Simulation summary

PBE gives a neutral O vacancy (4-fold site) in Rb2SnO2 in P212121 (40-atom cell) a mean outward shift of the defect site's first shell of neighbours of -0.160 Å and a largest shift of a host atom of 0.260 Å.